First-principles data

| Formula | Space group | Case | Theory | Remark | Result |
|---|---|---|---|---|---|
| Sc2InGaS6 | Cm | +1% biaxial strain in the (001) plane | LDA | - | electron effective mass m* 0.82 m_e |
| Au2TiMoO6 | P4/mmm, No. 123 | - | PBE | - | G_VRH 47.89 GPa; modulus of elasticity (Hill average) 132.0 GPa; elastic stiffness coefficient c11 310.0 GPa; elastic stiffness coefficient c12 126.2 GPa; elastic stiffness coefficient c13 121.0 GPa; elastic stiffness coefficient c33 267.1 GPa |
| Ta4WC5 | R-3m, No. 166 | - | revPBE | - | DOS near E_F (about ±0.2 eV) 0.337 states/eV per atom |
| B2PN | - | free-standing 2D crystal, biaxially strained in plane by +1.5% | PBEsol | - | elastic strain energy 11.60 meV/atom; average in-plane stress (tensile positive) 3.425 N/m |
| Ca3P2 | P-3m1 | +1% uniaxial strain along [11-20] | PET-OMat-S (machine-learned potential) | doubtful: it relaxed to a cell whose proportions differ from the given one's by over 8% | cell volume per atom 26.7 Å³/atom |
| ordered Ge1.5Si1.5N4 | Pm, No. 6 | +2.4% (100) biaxial strain | PBE+D3 | - | electron effective mass m* 0.34 m_e |
| AlCl3 | - | free-standing 2D crystal | LDA | - | IP 7.97 eV |
| CaSnO2 | R3m, No. 160 | at the lattice parameters of BaSnO2 | r2SCAN+rVV10 | - | calculated band gap 1.15 eV |
| NaCr3Al4O12 | R-3, No. 148 | - | r2SCAN | - | calculated band gap on the k-point mesh, which may exceed the true gap (0 if below 0.1 eV) 0.00 eV |
| HfO2 | Pca2_1, No. 29 | - | SCAN | - | directional harmonic mean hole mass ⟨1/m_h*⟩⁻¹ 1.895 m_e |
| ordered InP0.5As0.5 | Cm, No. 8 | - | AM05 | - | cell volume per atom 27.4 Å³/atom |
| ZrSi3C2Ge2 | P3m1, No. 156 | - | PBE | - | ΔH_f 0.13 eV per atom |